DFT (PBEsol) predicts that orthorhombic Ca3Ag2Ga [Cmmm] has a compression modulus of 43 GPa.
PBEsol+U predicts that orthorhombic CsCuSe [Cmcm] (under uniaxial strain of +2.4% in the [100] direction, other dimensions fixed) has a calculated band gap Eg of 1.93 eV.
DFT (PBEsol) gives trigonal Ti5HfCN5 [P3m1] an electron-phonon resistivity at 300 K of 19.5 μΩ cm.
LDA (VWN) gives rhombohedral Pb3Sn2SeTe4 [R-3m] a calculated minimum direct energy gap of 0.318 eV.
GW (G0W0 from HSE06) predicts that trigonal SiGe [P-3m1] has a calculated minimum direct energy gap of 1.089 eV.
DFT-LDA predicts that trigonal Bi2STeCl2 [P3m1] has a compression modulus of 27 GPa.
r2SCAN meta-GGA predicts that GeSi10C [P3m1] (-3% biaxial strain in the (0001) plane, other dimensions held) (remark: without LO-TO splitting) has an ω_max(Γ) of 751 cm⁻¹.
HSE06 hybrid DFT gives orthorhombic Cd2BeSeTe2 [Imm2] a calculated band gap Eg of 1.73 eV.
PET-MAD-S 1.6 (machine-learned potential) gives monoclinic BaRa3Pd2O6 [C2] a compression modulus of 87 GPa.
DFT (PBEsol) predicts that trigonal Pb2SrS3 [P-3m1] has a calculated minimum direct energy gap of 1.029 eV.
HSE06 hybrid DFT predicts that rhombohedral Sr3CuAg2As3 [R32] (at 2 GPa) has a minimum optical phonon frequency ω_min at the Γ point (imaginary modes negative) of 69.76 cm⁻¹.
DFT (PBEsol) gives cubic Ba2SrSO6 [Fm-3m] a Poisson's ratio (Voigt–Reuss–Hill average) of 0.282, a longitudinal wave velocity of the polycrystalline aggregate of 5.911 km s⁻¹, an aggregate shear-wave velocity VS of 3.259 km s⁻¹ and a θD from elastic constants of 454.9 K.